Calculated properties

| crystal | symmetry | functional | remark | a-axis Seebeck coefficient αa (undoped, T = 600 K) [μV/K] | a-axis Seebeck coefficient αa (undoped, T = 900 K) [μV/K] | intrinsic c-axis thermopower at 600 K [μV/K] | intrinsic c-axis thermopower at 900 K [μV/K] |
|---|---|---|---|---|---|---|---|
| Ca3SnTe4 | P4/mmm, tetragonal | r2SCAN with spin–orbit coupling | The undoped crystal's own electrons and holes change the coefficient by 10 μV/K or more up to 10¹⁸ per cm³ at 900 K, and the second set's often at heavier doping and lower temperature too. Those values hang on the gap, and on giving electrons and holes the same relaxation time. r2SCAN usually makes a gap too narrow. HSE06 gives these bands a gap of 0.86 eV | 92 | 37 | -623 | -480 |